| crystal | space group | theory | result |
|---|---|---|---|
| RbCuF5 | P4/mmm, tetragonal | r2SCAN shifted to the HSE06 gap | theoretical onset above band gap 0.15 eV; onset of direct absorption at 10 per μm 2.56 eV; direct absorption at 589 nm 0.00 per μm; efficiency of an ideal solar cell 0.5 μm thick by direct absorption 10.7 % |
| Ta2VPtN | P4/mmm, tetragonal | DFT-r2SCAN | nearest neighbours (V–N) 2.00 Å; nearest neighbours (Ta–N) 2.10 Å; nearest neighbours (Ta–Pt) 2.89 Å |
| SrCuSbOSe2 | P21/m | DFT-r2SCAN | bulk over shear modulus 2.00; longitudinal sound speed 3.86 km/s; transverse sound speed 2.11 km/s; mean sound speed 2.36 km/s; Debye temperature 253 K; minimum lattice thermal conductivity 0.59 W/(m K) |
| HfFeRhGa | F-43m | DFT-r2SCAN | sizes of spin moments (with spin-orbit coupling, Fe) 1.07 μB |
| Sc2Pt2InAl3 | Cm, monoclinic | DFT-r2SCAN | electrons per atom (filled shells, In 5p) 2.4; band centre from the Fermi level (filled shells, In 5p) -3.23 eV; electrons per atom (filled shells, Al 3p) 2.3; band centre from the Fermi level (filled shells, Al 3p) -3.35 eV |
| Mg3Ir2ZnSi2 | P3m1, trigonal | DFT-r2SCAN | shear modulus 77.0 GPa; Young's modulus 192 GPa; Poisson ratio 0.25; density 7.49 g/cm³; hydrostatic bulk modulus 119 GPa; universal anisotropy index 0.31 |
| TaFe2Ni | P4/mmm, tetragonal | DFT-r2SCAN | energy of formation -0.03 eV per atom |
| Na5Ce3S8 | R-3m | DFT-r2SCAN | volume 23.7 Å³ per atom |